Ni6CuGe (P-6m2), +1% uniaxial strain along [1-100]
functional: r²SCAN
magnetization M: 0.3 Bohr magnetons per atom

NaBaTiBiO₆ (F4̄3m, #216), +1% biaxial strain in the (001) plane
functional: r²SCAN
remark: doubtful: two programs disagree under PBEsol
calculated minimum direct energy gap: 1.045 eV